Calculated properties

TaPtCoZn (space group F-43m) | PBEsol+DMFT (remark: not the ground state) | largest lasting moment of a d shell in the paramagnet: 1.184 μB | largest instantaneous moment of a d shell: 1.644 μB
In2STe2 (space group Imm2) | mBEEF | formation energy: -0.47 eV/atom
Mo2V2C3 (space group R3m), at 4 GPa | PBEsol+DMFT | largest lasting moment of a d shell in the paramagnet: 0.193 μB | largest instantaneous moment of a d shell: 1.756 μB | mass enhancement of the quasiparticles: 1.174
CdAl2O4 (cadmium aluminate) (space group Imma, no. 74), +1.5% isotropic strain within the (001) plane | GGA-PBEsol | volume: 10.7 Å³/atom
Mo3Ga4 (space group Immm, no. 71) | PET-OMat-S (machine-learned potential) | volume: 15.4 Å³/atom
Sc2Ru6B (space group Fm-3m) | HSE | calculated band gap: 0.00 eV
Co6HfTaTiSi6 (space group Fmm2, no. 42), at 10 gigapascals | r²SCAN | longest distance from Co to its first shell of neighbours: 2.186 Å | change in volume: -4.217 %
Pb2CdSeTe2 (space group I4/mmm, no. 139) | DFT-LDA | density of states within about 0.2 eV of the Fermi level: 0.121 states/eV per atom
MnCoAl (space group I4mm, no. 107), using the MnCoGa cell parameters | GGA-PBEsol | mean distance to the nearest neighbour: 2.466 Å | mean distance from the Al site to its 14 nearest neighbours: 2.683 Å
MnPt6In (space group P4/mmm, no. 123) | GGA-PBEsol | magnetic moment: 0.51 μB/atom
Cu2PbSeS2 (space group Cc), on the lattice of Cu2GeSeS2 | r²SCAN | density of states within about 0.4 eV of the Fermi level: 0.376 states/eV per atom | shear modulus (Hill average): 14.21 GPa | Young's modulus (Hill average): 40.90 GPa | Poisson's ratio (Hill average): 0.439 | longitudinal speed of sound in a polycrystal: 4.367 km/s | transverse speed of sound in a polycrystal: 1.440 km/s
In7P2As3Sb2 (space group R3m, no. 160), uniaxial [0001] strain of +1% | r²SCAN | lattice constant a: 4.358 Å | lattice constant c: 75.86 Å | density: 5.327 g/cm³ | mean distance to the nearest neighbour: 2.644 Å | shortest distance from Sb to its first shell of neighbours: 2.759 Å | longest distance from Sb to its first shell of neighbours: 2.849 Å